{"compound": "Ca4GaP", "space_group": "P4/mmm", "method": "r²SCAN", "average volume per atom [Å3/atom]": 30}
{"compound": "tetragonal CrFe2Co", "space_group": "P4/mmm, No. 123", "method": "r²SCAN", "free-carrier plasma energy without interband screening [eV]": 4.46, "smallest principal Drude plasma energy ħω_p [eV]": 3.63, "lowest plasmon energy [eV]": 11.53, "solar energy absorption of an opaque layer [%]": 39, "daylight transmission at 10 nm thickness [%]": 10, "hyperbolic bandwidth [eV]": 0.00}
{"compound": "tetragonal ordered CoRh2Ga0.5Al0.5", "space_group": "P4/mmm, No. 123", "method": "r²SCAN", "interband ε_2 at 0.5 eV": 14, "interband ε_2 at 0.75 eV": 19, "interband ε_2 at 1 eV": 27, "interband ε_2 at 1.25 eV": 30, "interband ε_2 at 1.5 eV": 34, "interband ε_2 at 2 eV": 26}
{"compound": "TiTaNi", "space_group": "Fddd", "method": "r²SCAN", "⟨V_Bader⟩(Ti) [Å^3]": 11.1, "⟨V_Bader⟩(Ta) [Å^3]": 18.6, "⟨V_Bader⟩(Ni) [Å^3]": 15.5}